Computed values

With rev-vdW-DF2, we obtain for an ordered monolayer of the phosphonic acid C11H23O3P (R-PO(OH)2 → RPO3H* + ½ H2, R = undec-10-enyl) on bare (111)-oriented aluminum surface (4.84 molecules/nm², 1 per cell) (remark: this kind of calculation missed its lab check) a SAM thickness (uncoated surface's top atom to molecules' top atom, H atoms excluded) of 14.8 angstrom.
Calculations on a Ga atom (bonded to 4 O; 3.59 Å from the defect) at interstitial H (charge -1; as a hydroxyl; nearest metals Ga at 2.5 Å, Ga at 2.5 Å, Ga at 2.6 Å, Ga at 2.6 Å and Ga at 2.9 Å) in amorphous oxide of In and Ga in the atomic ratio 1:5 with r2SCAN (remark: not checked against measurements; a learned potential made the glass; metals trap two of the electrons, and in HSE06 such forms are almost never as stable as charge +1; includes a lasting rearrangement of the glass; without the cell's charged background, about 0.2 eV higher per unit of positive charge; with the core hole its sign may differ) yield an initial-state chemical shift of the Ga 1s binding energy from its mean in the defect-free film of 0.10 eV and an initial-state Ga 1s core-level shift (CLS) from the same atom's binding energy in the pristine structure of 0.01 eV.
Calculations on a Ga–C defect pair (Ga_i–C_O) in beta-Ga2O3 (net charge +3, oxygen site of coordination number 3, defect symmetry C1) with PBEsol at r²SCAN's lattice yield a C–O bond length at the defect of 1.522 angstrom.
Calculations on the reaction Si-O + H2 → Si-H + H-O of one molecule with one Si-O bond in Si4O5N2 (amorphous) (at a typical Si–O–Si linkage of 152°, breaking bond 1.63 Å, target Si bonded to 2 O and 2 N, leaving O to 2 Si) with PBE0-D3(BJ) on r²SCAN+rVV10 geometries (remark: the same calculation in r2SCAN+rVV10 missed its lab check on reaction energies; a learned potential made the glass) yield an energy change on reaction, starting from the free gas and the gas-free glass (negative when favoured) of 2.03 eV.
Calculations on Sb on Cd's site in zinc-blende CdTe (F-43m) (net spin 0 μB at charge +1 and 1 μB at charge 0) with HSE06 (remark: such energies were too low in their lab check) yield a vertical electron photoionization energy of the defect in charge state 0 of 0.89 eV and a vertical emission energy for radiative capture of a hole by the defect in charge state 0 of 0.62 eV.
Calculations on a surface N atom (bonded to H and 2 Si, and to Al of the adsorbate; 0.8 Å below the adsorbate-free surface's top heavy atom) beside intact adsorbed AlCl3 on a-Si3N4 with 4.3 F/nm² and 4.3 NH/nm² (surface coverage 0.86 nm⁻²) with HSE06 ΔSCF on r²SCAN+rVV10 geometries (remark: its lab check passed, but had no case like this; one small patch, and a learned potential made the glass; the surface is metastable, as it has a lower form) yield a N 1s BE (vs. E_vac of the adsorbate-free surface, one-point calibration to experiment) of 404.04 eV and a XPS chemical shift of N 1s from the substrate component of 1.13 eV.
With r²SCAN molecular dynamics, we obtain for a recoiling Hf atom in HfO2 (monoclinic baddeleyite structure, axes a < b < c, β = 99°, bonded to 7 O, 192-atom cell at 0 K, kicked along [-1 -0.09 0.02], 47° from pointing at a bonded neighbour, on a line that passes 0.8 Å from the O atom 3.5 Å ahead, one trajectory after a recoil of 51.4 eV) a potential energy relative to the perfect crystal at 8.85 fs of 4.30 eV, a potential energy relative to the perfect crystal at 13.48 fs of 7.51 eV, a potential energy relative to the perfect crystal at 18.3 fs of 9.43 eV, a potential energy relative to the perfect crystal at 28.62 fs of 16.36 eV, a potential energy relative to the perfect crystal at 40.91 fs of 17.03 eV and a potential energy relative to the perfect crystal at 62.33 fs of 27.50 eV.
Calculations on interstitial Li in rock-salt PbSe (Fm-3m) with HSE06 yield a r_min(Li–Se), charge state q = +1 of 2.57 angstrom.
Calculations on an O atom (neighbours Ga at 1.81 Å (which has 4 O), Zn at 1.87 Å (4 O), Zn at 1.91 Å (4 O); 3.98 Å from the defect) at an O vacancy holding one H (charge +1; as H on metal; the missing O was bonded to 4 Zn; nearest metals Zn at 1.6 Å, Zn at 2.0 Å, Zn at 2.1 Å, Zn at 2.9 Å and Zn at 3.5 Å) in amorphous oxide of Ga and Zn in the atomic ratio 1:5 with HSE06 ΔSCF on r²SCAN geometries (remark: not checked against measurements; a learned potential made the glass; without the cell's charged background, about 0.2 eV higher per unit of positive charge) yield an O 1s chemical shift in binding energy, referenced to the average of all O sites in the defect-free film of -0.06 eV.
Calculations on an intermediate of the gas-phase protolysis Ru(Me-amd)2(CO)2 + HI → Ru(Me-amd)I(CO)2 + HMe-amd (singlet, whose only reacting bonds are the old Ru-N and the new H-N; HMe-amd: N,N'-dimethylacetamidine, Me-amd: N,N'-dimethylacetamidinate) with ωB97X-D3(BJ) yield a ΔS(298 K, 1 bar) relative to separated reactants of -162.4 J/(mol K) and a Hirshfeld charge of the first reactant fragment of 0.51 e.
Calculations on thermal ALD of Ni on Ni(111) cycling Ni(dmap)2 (step 1), O2 (step 2) and CH3OH (step 3) (doses: 10 Pa for 2 s then 100 Pa for 10 s then 100 Pa for 10 s, with 5 s purges, dmap: 1-dimethylamino-2-propoxide) with a mean-field microkinetic model on optB88-vdW//rev-vdW-DF2 (worse than guessing on published processes) (remark: this model missed its lab check; the model has no sink for the precursor's carbon, so any that stays limits growth; saturation is unsure, as dense layers rebuild the surface; self-limited growth) yield a net growth per cycle (GPC) of Ni at 200 °C of 23 atoms/nm².
With HSE06 ΔSCF on r²SCAN+rVV10 geometries, we obtain for a Cl atom (in Cl3Ti; bonded to Ti; accepting 2 H bonds from N; one of 2 alike) of the adsorbed product of the step N-H* + TiCl4 → N-TiCl3* + HCl on AlN(10-10) slab with each top Al terminated by a single NH2 and each top N by a single H (surface coverage 1.08 nm⁻²) (remark: not checked against measurements; the product may have lower forms) a Cl 2p3/2 BE shift (reference: Cl attached to Ti in TiCl4 vapor) of -4.00 eV.
With RPBE//rev-vdW-DF2, we obtain for the reaction SiH3CH3* → CH3* + SiH3* on Si-terminated PtSi(011) (axes b < a < c) precovered with 17.7 Pt per nm² (A = 1.58 nm²) (remark: a bond is so stretched that an adsorbate may be little more than its pieces; only an estimate, as no saddle converged) a reverse barrier referenced to the products adsorbed separately of 1.99 eV.
Calculations on a Ga atom (bonded to 4 O at 1.83 to 1.99 Å) in amorphous In-Ga-Zn oxide (In:Ga:Zn = 3:1:1) (defect-free, quenched sample 7) with r2SCAN (remark: such values missed their lab check; a learned potential made the glass) yield a ⁷¹Ga quadrupole coupling C_Q (eQV_zz/h) of 20.5 MHz and an asymmetry parameter of the nuclear quadrupole interaction of 0.34.
Calculations on an N atom (in C8H27HfN4; bonded to 2 C and Hf) of reacted Hf(NMe2)4 (turned into C8H27HfN4 (with H3 from the slab, on O)) on O/TiN(111) (1 ML in bulk-continuation N sites, 1/3 of the O present as OH) (surface coverage 0.62 nm⁻²) with r²SCAN ΔSCF on r²SCAN+rVV10 geometries (remark: not checked against measurements; an idealized termination; other products may be lower) yield an initial-state term of the nitrogen 1s core-level shift (CLS) after adding the adsorbate-free surface's work function, taking nitrogen bonded to 2 C and Hf in an isolated Hf[N(CH₃)₂]₄ molecule as zero of 1.57 eV.
With harmonic transition-state theory on rev-vdW-DF2, we obtain for the elementary step HCOOH* → HCO* + OH* over Mo(110) in the presence of 4.5 preadsorbed N(CH3)2 species per nm² (A = 1.12 nm²) (remark: this method missed its lab check on clean surfaces' barriers; the layer rearranges into a higher form than its reference, and a lower one may exist) a log10 of the forward rate constant in s⁻¹ at 200 °C of 8.0, a log10 of the forward rate constant in s⁻¹ at 300 °C of 8.8, a log10 of the forward rate constant in s⁻¹ at 400 °C of 9.4 and a 300 °C reverse rate constant per site at unit coverages, log10(k/s⁻¹) of -3.7.
With optB88-vdW//rev-vdW-DF2, we obtain for the reaction NiCp(NO)* + H* → Ni(NO)* + CpH* on Ni-terminated δ-Ni2Si(100) (axes b < a < c) precovered with 7.6 H per nm² (1.05 nm² cell) (remark: the same calculation in rev-vdW-DF2 missed its lab check on clean surfaces' barriers; the layer rearranges into a higher form than its reference, and a lower one may exist; the surface itself rearranges; the barrier may be too low, as DFT didn't follow the whole path; DFT didn't follow the whole path) an ETS − EIS, with the reactants adsorbed separately as the initial state of 0.89 eV.
Calculations on subsurface S_i below the stepped Ir(211) surface (1.4 × 10¹⁴ S atoms/cm², most stable position in the 2.15–4.3 Å depth range) with BEEF-vdW on rescaled rev-vdW-DF2 geometries (remark: the same calculation in rev-vdW-DF2 missed its lab check on pure metals; metastable, as a structure with a displaced host atom lies over 1 eV lower) yield an E_abs (S reference: H2S(g) − H2(g), exothermic if < 0) of 4.47 eV and an E_rel with respect to S_ads of 6.76 eV.
With r²SCAN on r²SCAN+rVV10 geometries, we obtain for a free-standing (101) film of 5 cation layers cut from tetragonal (P42/nmc) Hf0.5Zr0.5O2 (indexed on a 3.6 × 3.6 × 5.2 Å cell, Hf and Zr in alternate planes, with 1 HCl taken up on each face per 45 Å² cell) (remark: not checked against measurements; the bare film is only metastable) a reaction energy per HCl taken up by the bare film (negative if exothermic) of -2.015 eV.
With r²SCAN on HSE06 geometries, we obtain for a C–B defect pair (C_N–B_Si) in orthorhombic Si2N2O (Cmc2_1) (charge -1, spin 1/2, about C1 symmetry, nucleus: O with 2 Si at 1.62 to 1.64 Å, 2.8 Å from the atom with the most spin) (remark: in a test radical the isotropic part was over 25% off the all-electron value) a Fermi contact hyperfine coupling a_iso of ¹⁷O of -23.1 MHz and an axial component of the ¹⁷O hyperfine tensor, (A∥ − A_iso)/2 of -3.14 MHz.
Calculations on wz-AlN:Zn,Si with 16.7% Zn and 16.7% Si as percentages of all cation sites (biaxially strained (-2%) (0001) film, single Al32Zn8Si8N48 SQS, coherent polarization reversal through the layered hexagonal phase) with LDA (remark: not checked against measurements) yield a polarisation switching barrier of 621.0 meV per formula unit, an energy of the polarization-reversed state with respect to the starting state, for a fixed dopant arrangement of 0.5 meV per formula unit and a half of the polarisation reversal 2P_s along the c-axis of 149.6 μC/cm2.
With HSE06 (relaxed in HSE06), we obtain for N on O's site in amorphous In-Ga-Zn oxide (In:Ga:Zn = 4:1:1) (mean over sites) (remark: a learned potential made the glass; not checked against measurements, and a related check on crystals missed) a (+/-) transition level above the valence band of 1.78 eV.
With r²SCAN on r²SCAN+rVV10 geometries, we obtain for a C atom (in C3NiO3; bonded to O and Ni) of the adsorbed product of the step Ni(CO)4 → Ni(CO)3* + CO* on bare (111)-oriented rhodium surface (surface coverage 1.01 nm⁻²) (remark: the product may have lower forms) an initial-state Bader charge of C (no core hole) of 1.04 e, an atoms-in-molecules (AIM) charge on C with the core vacancy present and its charge counted of 0.42 e and a ΔN_Bader of the adsorbate (core-hole state minus ground state, overestimates charge transfer) of 0.95.
Calculations on the ligand transfer F* + BBr3 → Br* + BFBr2, which hands Br to a top Sc atom (originally bonded to 5 F) on ScF3(100) slab at its fivefold-coordinated site (cell area 1.62 nm²) with r²SCAN+rVV10 (remark: the saddle covers only a later part of the step) yield a r(Br-Sc) at the TS, bond formed of 2.97 angstrom, a r(B-F) at the TS, bond formed of 1.36 angstrom, a boron-bromine distance in the transition-state geometry, for the bond that breaks of 2.48 angstrom and a lower bound on ν‡, the imaginary frequency at the saddle point of 99 cm⁻¹.
With r2SCAN, we obtain for an In atom (bonded to 4 O; to 5 O without the defect; 3.42 Å from the defect) at interstitial H (charge +1; as a hydroxyl; nearest metals Zn at 2.5 Å, Zn at 2.6 Å, In at 2.8 Å, In at 2.8 Å and In at 3.2 Å) in amorphous In-Ga-Zn oxide (In:Ga:Zn = 2:1:2) (remark: not checked against measurements; a learned potential made the glass; includes a lasting rearrangement of the glass; without the cell's charged background, about 0.2 eV higher per unit of positive charge; with the core hole its sign may differ) an initial-state chemical shift of the In 1s binding energy from its mean in the defect-free film of 0.16 eV and an initial-state In 1s core-level shift (CLS) from the same atom's binding energy in the pristine structure of 0.05 eV.
With RPBE//r²SCAN+rVV10, we obtain for the ligand transfer F* + AlF(CH3)2 → CH3* + AlF2(CH3), which hands CH3 to a top Si atom (originally bonded to 3 O and 1 F) on low-cristobalite SiO2(101) with 4.9 F per nm² (cell area 1.63 nm²) (remark: r2SCAN+rVV10 missed its lab check on barriers; a higher saddle may lie on the way) an intrinsic activation energy (relative to the adsorbed reactant) of 0.99 eV, an ETS − E_separated reactants of 1.03 eV, a reverse reaction barrier with the products still adsorbed of 1.60 eV and an overall activation barrier including product desorption (maximum energy increase from any state to a subsequent one) of 1.03 eV.
Calculations on an ordered alloy with As on 1 of 8 P sites in InP (F-43m) (neutral In8P7As cell of symmetry F-43m, in shear on (111) along [11-2], other stresses relaxed) with PBEsol yield a τ_true(γ = 1.4%) of 0.34 GPa, a τ_true(γ = 3.5%) of 0.81 GPa, a τ_true(γ = 7%) of 1.52 GPa, a τ_true(γ = 10.5%) of 2.13 GPa, a τ_true(γ = 14%) of 2.64 GPa and a τ_true(γ = 17.5%) of 3.05 GPa.
With B3LYP-D4/C-PCM, we obtain for the second transition state in the aqueous cleavage of the Si-Sb bond of SiH2(OH)-SbH2 (a cluster model of antimony-doped silicon) by water (helped by NH3) (3 further explicit waters, etchant at 1 mol/L, associative path; at this point: Si-Sb breaks) a Si–Sb distance to the leaving group of 2.771 angstrom and a modulus of the imaginary frequency ωi of 88 cm⁻¹.
With r²SCAN ΔSCF on r²SCAN+rVV10 geometries, we obtain for a surface Ta atom (bonded to 5 N, and to In of the adsorbate; 0.7 Å below the adsorbate-free surface's top heavy atom) beside reacted InCl3 (split into Cl2In (on Ta) and Cl (on Ta)) on distorted, bare (100) slab of cubic TaN (surface coverage 0.65 nm⁻²) (remark: its lab check passed, but had no case like this; the thin slab distorts; the surface is metastable, as it has a lower form; the slab is probably too thin, so it may be 0.4 eV off; its calibration, in a metal, may not carry over; other products may be lower) a BE(Ta 4f7/2) relative to the Fermi edge with single-line experimental calibration of 23.85 eV.
Calculations on a Ge–Ca defect pair (Ge_Ga–Ca_Ga) in GaN (ground-state structure at each charge state q) with HSE06 (remark: not checked against measurements) yield a lowest principal value of the force dipole tensor at defect charge q = 0 (positive when it dilates the crystal) of 10.4 eV, a second-largest principal component of the elastic dipole tensor for charge state 0 (positive if the defect expands the lattice) of 12.7 eV and a largest principal value of the elastic dipole tensor in charge state 0 (positive for lattice expansion) of 13.1 eV.
With transition-state theory on PBE0-D3(BJ) on r²SCAN+rVV10 geometries, we obtain for one triplet O2 molecule in amorphous Y2O3 (remark: not checked against measurements; a learned potential made the glass; the search can miss sites where the gas takes an electron or reacts; for the intact gas, which may also react with the glass; may be too low, as a cell with no path isn't counted; uncertain by an order of magnitude or more; a real film may be far more permeable; in some cells the gas reacts beyond the saddle, or the gas is partly an ion, which semilocal DFT favours, or some of the gas's spin passes to the glass, or a lower path may be missing, or the top is approximate, as no saddle converged, or counted from a lower form of the glass, or one of the path's saddles is unconfirmed, so the barrier may be too low, or the barrier is only a lower bound for its path) a log10 of the permeability coefficient in mol/(m·s·Pa) at infinite dilution and 25 °C, median over 3 simulation cells of -67.4, a log10 of the permeability coefficient in mol/(m·s·Pa) at infinite dilution and 200 °C, median over 3 simulation cells of -48.4 and a log10 of the permeability coefficient in mol/(m·s·Pa) at infinite dilution and 400 °C, median over 3 simulation cells of -38.8.
Calculations on an interfacial As dangling bond backed by three Ga, with F added, in HfO2/GaAs(110) (in GaAs, 1.1 Å from interface 2 (lower (110) face of GaAs, against HfO2)) with HSE06 (remark: one site in one model; the passivant doesn't stay bonded at the defect; the defect moves or rebonds away from this site; its depth differs with its charge) yield a total spin magnetisation in charge state -2 of 0.00 μ_B, a length of the shortest bond formed by the F atom, with Hf, charge state -2 of 2.076 angstrom and a q_IAO(F), charge state -2 of -0.52 e.